HISS predicts that a technetium-for-hafnium substitution in m-HfO2 (net spin 3 μB at charge 0 and 2 μB at charge -1) (remark: such values missed their lab check) has a vertical photoluminescence energy for electron capture at charge 0 of 1.29 eV and a vertical absorption energy for exciting an electron from the defect at charge -1 to the conduction band of 3.17 eV.